DFT results

Q: What does SevenNet-0 (machine-learned potential) give for MnVAs2 (#164)?
A: The G_VRH is 27.13 GPa, the VRH Young's modulus is 73.52 GPa, the elastic stiffness constant C11 is 101.9 GPa, the elastic stiffness constant C12 is 67.95 GPa, the elastic stiffness constant C13 is 77.48 GPa and the elastic stiffness constant C33 is 115.2 GPa.

Q: What does PBEsol+D3(BJ) give for Na2Ba2H3F3 (#115) (pressure: 3 GPa)?
A: The average electron effective mass is 0.92 m₀.